[r2SCAN meta-GGA] YbPdZn (Pnma), (001) surface, 15.6 Å film: mean distance to the nearest neighbour = 2.688 Å, distance between the film's outermost nuclei = 14.54 Å, shortest distance between two atoms = 2.535 Å
[r2SCAN-L] Y₄Zr₃O₁₂ (No. 2) (remark: doubtful): hole mass (harmonic mean over directions) = 2.053 m_e